## AgCu2Sn (P21/m, #11)
revPBE results
volume: 16.8 Å³/atom